Calculated properties

## Ba2CaSb2 (Ibam)
r2SCAN+rVV10 results
distance between the nearest calcium and antimony atoms: 3.10 angstrom
distance between the nearest barium and antimony atoms: 3.46 angstrom

## Hf3TiN2 (Amm2)
DFT (r2SCAN) results
mean Bader basin volume V_Bader of Hf: 17.3 Å3
mean Bader basin volume V_Bader of Ti: 12.0 Å3
mean Bader basin volume V_Bader of N: 11.9 Å3

## Al3Fe3V2 (Immm, No. 71)
DFT (r2SCAN) results
remark: metallic, and in good metals electrons carry most of the heat
B/G: 1.34
longitudinal elastic wave velocity (vl): 6.60 km/s
shear-wave speed cs: 4.04 km/s
Debye-averaged speed of sound: 4.46 km/s
Debye temperature (ΘD): 567 K
minimum lattice thermal conductivity: 1.5 W/m-K

## Ge2Li4MgS7 (Cc, No. 9)
r2SCAN shifted to the HSE06 gap results
refractive index n (λ → ∞): 2.08
optical permittivity ε_opt: 4.35
index of refraction at 589 nm: 2.16
birefringence Δn at long wavelengths: 0.020
birefringence at 589 nm: 0.027
Abbe number: 21

## Rb2S4SnU (P2/m, No. 10)
r2SCAN+rVV10 shifted to the HSE06 gap results
refractive index at 589 nm normal to the ab plane: 2.31
refractive index along the a axis at 589 nm: 2.70
refractive index for 589 nm light polarised parallel to the b-axis: 2.81

## NiPrSb2 (P4/nmm, No. 129)
DFT (r2SCAN) results
ρλ figure of merit along the worst transport axis: 44.9 ×10⁻¹⁶ Ω m²

## Co2NiRh (I-4m2, No. 119)
DFT (r2SCAN) results
distance between nearest cobalt atoms: 2.54 angstrom
distance between the nearest cobalt and nickel atoms: 2.54 angstrom
distance between the nearest cobalt and rhodium atoms: 2.54 angstrom

## InPd2SiSr (P4/nmm, No. 129)
DFT (r2SCAN) results
C11: 126 GPa
C12: 58.1 GPa
C13: 82.3 GPa
C33: 121 GPa
C44: 37.0 GPa
C66: 26.4 GPa

## Ni3Pt4V (I4/mmm, No. 139)
DFT (r2SCAN) results
V spin moment magnitude (with SOC): 0.69 μ_B
Pt spin moment magnitude (with SOC): 0.18 μ_B
net spin magnetisation including spin-orbit coupling: 2.01 μB per formula unit

## CuP2PdSr (I-4m2, No. 119)
DFT (r2SCAN) results
ratio of absorption cross-section to particle volume for a small sphere suspended in water at wavelengths of 400 to 700 nm: 14 μm²/μm³
ratio of absorption cross-section to particle volume for a small sphere suspended in water at wavelengths of 700 to 1350 nm: 10 μm²/μm³

## Ba2In6NiRh (R-3m, No. 166)
DFT (r2SCAN) results
V/N: 26.8 Å³ per atom

## Ca2AgZn4Ge3 (P-4m2)
DFT (r2SCAN) results
average Ca Bader charge: 1.41 e
average Ag Bader charge: -0.48 e
average Zn Bader charge: 0.04 e
average Ge Bader charge: -0.84 e